DFT results

## the transition state of the gas-phase ligand exchange TaI5 + BCl3 → TaClI4 + BCl2I, singlet path, step 1 of 2
ωB97X-D3(BJ) results
r(B–I) for the bond made in the reaction: 2.73 Å
Mayer bond order of the B–I bond formed in the reaction: 0.32